With DFT-PBEsol, we obtain for interstitial N at the coincidence interface of Si-terminated NiSi2(111) with N-terminated TiN(111) (interfacial solute density of one atom per 0.88 nm², 7:12 surface cells in coincidence at 10.9°, TiN side strained by -2.8% and -2.8%) (remark: not checked against measurements; an idealized interface, with no sites tried inside the TiN) a segregation energy for the energetically preferred site, interstitial solute in bulk NiSi2 as reference (negative = stable segregation) of -1.93 eV.